DFT results

C10H8Br2F2Sb2Pt [P-1] by HSE06+D3 → average volume per atom 14.1 Å³/atom
Mo₆SnPb intermetallic [P4/mmm, no. 123] by DFT-PBEsol → average volume per atom 16.6 Å³/atom
SnPbMg₂Se₂Te₂ [P3m1, no. 156] by DFT-HSE06 → average volume per atom 32.0 Å³/atom
Ti₄CrMoPt₂ intermetallic [P4/mmm, no. 123] by DFT-HSE06 → average volume per atom 15.0 Å³/atom